{"compound": "NO adsorbed on a free monolayer of MoS2", "system": "coverage 0.72 per nm², intact", "method": "r2SCAN+rVV10", "shortest nonbonded distance from adsorbate N to surface S [Å]": 3.13, "largest change in N-O bond length on adsorption [Å]": 0.000}